According to r2SCAN+D3(BJ), Cr replacing Sb in rhombohedral antimony telluride in R-3m (1 in 14) has a ΔE_sub of -0.65 eV.
At the DFT (r2SCAN) level, a (10-10) film of Ca3MnGa3Ge2 (about 12 Å thick (on the ordered crystal's own axes), with Mg for the outermost Ca) shows a work function Φ of 3.93 eV.
According to hybrid DFT (HSE06), the W7Cr6 (10-11) surface in R-3m (4.1 Å film) (remark: doubtful) has a work function Φ of 4.50 eV.
According to DFT (r2SCAN), SrMg4O5 in C2/m has a cell volume per atom of 11.2 Å³ per atom.
According to LAK, the AuCuF6 (11-20) surface in R-3 (10.6 Å film) (remark: doubtful: it includes the strain energy of another functional's geometry) has a surface energy γ of 0.44 J m⁻².
At the DFT (r2SCAN) level, P replacing O (1-fold site) in α-vanadium pentoxide (1 in 20) shows a net spin magnetisation per cell of 5 Bohr magnetons.
At the PET-OMat-S (machine-learned potential) level, Fe replacing Rh in RhCu2 in P-3m1 (1 in 9) shows a ΔE_sub of -0.10 eV.
According to r2SCAN+D3(BJ), Sb substituting for Sn (next to 6 S) in NbSnS3Se in P3m1 (1 in 6) has an a-axis length of 3.563 angstrom, a length of lattice vector c of 23.98 angstrom, a doped-site bond distance d_avg, averaged over the 6 nearest neighbours of 2.588 angstrom and an atomic volume change ΔΩ/Ω0 of 0.432 %.
At the rVV10 level, Ti2Sn3S6Se4 in C2/m shows an a-axis length of 13.66 angstrom, a b of 3.669 angstrom, a length of lattice vector c of 14.32 angstrom, a theoretical density of 4.454 g/cm³, an avg. NN distance rNN of 2.539 angstrom and an angle between the a and c axes of the conventional cell of 93.94 degrees.
According to TM, neutral antisite Rh on the P sublattice (9-fold site) in TaRhP in P31m (27-atom cell) (remark: doubtful: the average over energy may be far from the value at the Fermi level itself, and can even change the other way) has an electronic density of states near the Fermi level (within about 0.4 eV) of 0.479 states/eV per atom.
According to DFT-PBEsol, RaPtBr6 in R-3m (remark: doubtful) has a conduction-band effective mass of 0.34 m_0.
According to DFT (r2SCAN), Sc2Cu4Ni2Ge in C2/m has an electronic density of states near the Fermi level (within about 0.4 eV) of 0.483 states/eV per atom and a mixing energy relative to Sc2Ni6Ge and Sc2Cu6Ge in the C2/m structure of -20.93 meV/atom.
According to DFT-PBEsol, W2Fe3Si in P63/mmc has a compression modulus of 283 GPa.
According to DFT (r2SCAN), Au substituting for Sn in A15 V3Sn in Pm-3n (1 in 8) has an a-axis length of 4.922 angstrom, a doped-site bond distance d_avg, averaged over the 12 nearest neighbours of 2.728 angstrom and an atomic volume change ΔΩ/Ω0 of -0.772 %.
At the DFT (r2SCAN) level, the GaAl3N2P2 (11-20) surface in P3m1 (8.7 Å film) shows an electron affinity (EA) of 3.91 eV.
At the DFT (LDA) level, a (11-20) film of Y2PtTe (about 10 Å thick (on the ordered crystal's own axes), with Ir for the outermost Pt) shows a work function Φ of 3.52 eV.
According to DFT (r2SCAN), the Au2ZnGa2 (0001) surface in P-3m1 (10.5 Å film) has an electronic density of states near the Fermi level (within about 0.2 eV) of 0.284 states/eV per atom.
According to DFT (r2SCAN), Mg2ScPd3 in P4/mmm has an electronic density of states near the Fermi level (within about 0.4 eV) of 0.420 states/eV per atom.
According to DFT (r2SCAN), Cu replacing Ga in GaAl5 in P-6m2 (1 in 4) has an a-axis length of 2.815 angstrom, a length of lattice vector c of 13.92 angstrom, a doped-site bond distance d_avg, averaged over the 12 nearest neighbours of 2.795 angstrom and an atomic volume change ΔΩ/Ω0 of -1.856 %.
According to evGW0@r2SCAN, the InAlPSb (0 1 0) surface in Cc (4.2 Å film) has a calculated Eg of 3.32 eV.
At the r2SCAN+rVV10 level, the RhTaO4 (0 0 1) surface in P2/c (7.7 Å film) shows a calculated smallest direct gap of 0.781 eV.
According to DFT-PBEsol, Ga replacing In (site 1 of 2) in InBP2 in P3m1 (1 in 8) has a ΔE_sub of -1.14 eV.
According to hybrid DFT (HSE06), the ZrNbSn (1 0 0) surface in I4/mmm (8.0 Å film) has an electronic density of states near the Fermi level (within about 0.2 eV) of 0.899 states/eV per atom.
At the PET-OMat-S (machine-learned potential) level, Hf3Pt2NiAl3 in P-62m shows a cell volume per atom of 17.0 Å³ per atom.
According to MS-B86bl, ZrRuAl in P-62m (remark: doubtful: it includes the strain energy of another functional's geometry) has an E_form of -0.64 eV/atom.
At the DFT (r2SCAN) level, a neutral B vacancy in MgRh2PdB in P4/mmm (30-atom cell) shows a mean outward relaxation of the nearest neighbours around the defect of -0.088 angstrom and a largest displacement of a host atom of 0.225 angstrom.
At the DFT-PBEsol level, Ag2AuGaF6 in C2/m shows a modulus of rigidity (Hill average) of 18.65 GPa, an isotropic Young's modulus in the Voigt–Reuss–Hill (VRH) scheme of 50.35 GPa, a VRH Poisson's ratio of 0.350, an isotropic aggregate VP of 3.370 km/s and a shear sound speed (polycrystalline) of 1.620 km/s.
According to hybrid DFT (HSE06), neutral F at an interstitial site in Ge7S2Se3Te2 in Cm (42-atom cell) (remark: doubtful: the cells may differ in a second way, such as a distortion that only some of them made, so their differences needn't come from the stated change) has a calculated max. energy gap near EF of 0.486 eV.
According to DFT (r2SCAN), neutral antisite Mg on the Rh sublattice in Mg4Rh2Ag3 in P-3m1 (36-atom cell, from the pure elements) has an E_form of 1.16 eV.
According to DFT-PBEsol, P replacing Se (site 2 of 2) in ZnIn2S2Se2 in P1 (1 in 10) has a net spin magnetisation per cell of 1 Bohr magnetons and a highest spin magnetic moment among all atomic sites of 0.387 Bohr magnetons.
At the HSE06+D3(BJ) level, a sheet of ZrSeTe in C2/m (2 layers) shows an E_vac − E_VBM of 5.26 eV.
At the DFT-PBEsol level, Mn3FeAu8Zn4 in Pm-3m shows an electronic density of states near the Fermi level (within about 0.4 eV) of 0.492 states/eV per atom, a spin polarization P close to the Fermi level of -40.53 %, a highest spin magnetic moment among all atomic sites of 3.726 Bohr magnetons, a MCA energy (positive for easy-axis anisotropy) of 0.000 meV/atom, a MAE density (easy axis if positive) of 0.000 MJ/m³ and an orbital magnetic moment of the most magnetic element of -0.020 Bohr magnetons.